{"compound": "w-AlN", "system": "substitutional K on the Al site (K_Al), charge +1, spin 3/2, about C3v symmetry, nucleus: K with 5 N at 2.33 to 2.92 Å, part of the defect, 2.33 Å from the atom with the most spin", "method": "PBEsol on HSE06 geometries", "remark": "a state with opposed spins is lower; the ground state is unsure; the isotropic part lacks core polarization", "isotropic hyperfine constant a_iso of potassium-39 [MHz]": 3.16, "anisotropic ³⁹K hyperfine constant b (A∥ = a + 2b) [MHz]": -1.07}